| formula | space group | system | method | remark | result |
|---|---|---|---|---|---|
| bare WC(0001), ending in W | - | ordered monolayer of the thiol C6H6S (R-SH → RS* + ½ H2, R = phenyl), 3.42 molecules per nm², 1 per cell | optB88-vdW on rev-vdW-DF2 geometries | not checked against measurements; noisy by about 0.05 eV | Φ_bare 5.07 eV |
| reaction Ir(EtCp)(cod)* + O* → Ir(EtCp)* + cyclo[CH(O)CH2CH2CHCHCH2CH2CH]* on Ir(100) | - | cod: 1,5-cyclooctadiene | RPBE//rev-vdW-DF2 | the path may rise further; only an estimate, as no saddle converged | energy barrier measured from the isolated adsorbed reactants 0.84 eV |
| hexagonal elemental ruthenium | P63/mmc, hexagonal | cleavage fracture on a (0001) plane decorated with Fe_Ru substitutional defects, Fe areal density 3.95 nm⁻², i.e. 1 per 4 in-plane primitive cells, uncharged cell, interlayer spacing 2.13 Å at the cut | DFT (r2SCAN) | - | energy per unit area to pull the two half-crystals rigidly apart by 0.25 Å 0.442 J/m2; energy per unit area to pull the two half-crystals rigidly apart by 0.45 Å 1.122 J/m2; energy per unit area to pull the two half-crystals rigidly apart by 0.54 Å 1.454 J/m2; energy per unit area to pull the two half-crystals rigidly apart by 0.65 Å 1.859 J/m2; energy per unit area to pull the two half-crystals rigidly apart by 0.9 Å 2.724 J/m2; energy per unit area to pull the two half-crystals rigidly apart by 1.4 Å 4.032 J/m2 |
| amorphous GaZnO_x (Ga/Zn = 5/1) | - | Ga atom (bonded to 4 O; 2.82 Å from the defect) at interstitial H (charge -1; as H on metal; nearest metals Ga at 1.5 Å, Zn at 2.1 Å, Ga at 2.5 Å, Ga at 2.8 Å and Ga at 2.9 Å) | DFT (r2SCAN) | not checked against measurements; a learned potential made the glass; usually not the lowest form at this charge; without the cell's charged background, about 0.2 eV higher per unit of positive charge; with the core hole its sign may differ | Ga 1s binding energy shift without final-state effects, relative to the Ga average in the defect-free film -0.34 eV; defect-induced initial-state shift in the Ga 1s binding energy of the same atom 0.10 eV |
| monoclinic zirconium oxide | - | vanadium-for-Zr substitution, net spin moment: 2 μB for charge -1, 3 μB for charge -2 | HISS + one-dimensional multiphonon theory with HSE06 coupling | such values missed their lab check badly, and real capture can be far faster | direct multiphonon-emission cross section for conduction-band electron capture at room temperature, q = -1 5.7e-18 cm² |
| amorphous InGaO_x (In/Ga = 3/1) | - | O atom (neighbours In at 2.11 Å (which has 5 O), In at 2.14 Å (5 O), In at 2.25 Å (5 O), In at 2.55 Å (5 O); 2.35 Å from the defect) at an O vacancy (charge +2; the missing O was bonded to 3 In; nearest metals In at 2.2 Å, In at 2.3 Å, In at 2.4 Å, Ga at 3.6 Å and Ga at 3.8 Å), broadening of 1 eV, energy axis shifted so the ZnO peak matches experiment | r2SCAN with half a core hole | such values missed their lab check; a learned potential made the glass; includes a lasting rearrangement of the glass | leading-edge position of the O K-edge XAS at σ_abs = 0.25 Mb 531.32 eV; centre of gravity of the oxygen K-edge X-ray absorption spectrum over 528–548 eV 537.88 eV; O K-edge XAS peak position (1st of 2 peaks) 533.4 eV; absorption peak position E_peak at the O K edge (peak 2 of 2) 538.5 eV |
| β-gallia | - | Br_O, at the O site with 3 Ga neighbors (average distance 1.91 Å), spin moment 1 μB in the +2 charge state and 0 μB in the +1 charge state | hybrid DFT (HSE06) | one charge is never the lowest (negative U); the host also self-traps holes; such energies were too low in their lab check | Franck-Condon photoionization energy for hole release from charge +2 1.62 eV |
| tetragonal Nb4N3 | I4/mmm, tetragonal | Ni diffusion via vacancies, substitutional on the Nb site, paired with V_Nb | RPBE on r2SCAN geometries | not checked against measurements | solute–vacancy binding energy (positive = attractive) 0.55 eV |